Calculated properties

When a surface Rh atom (bonded to 9 Rh, and to Zn of the adsorbate; level with the adsorbate-free surface's top heavy atom; one of 3 alike) beside the adsorbed product of the step ZnEt2 → ZnEt* + Et* on pristine Rh(111) (adsorbed at a surface density of 1.01 × 10¹⁴ per cm²) is calculated with RPBE ΔSCF on r2SCAN+rVV10 geometries (remark: its lab check passed, but had no case like this; the product may have lower forms), the core-level Rh 3d5/2 binding energy (from the Fermi level, calibrated to one measured line) is 306.79 eV and the core-level Rh 3d5/2 binding-energy shift (relative to the substrate's own line) is -0.43 eV.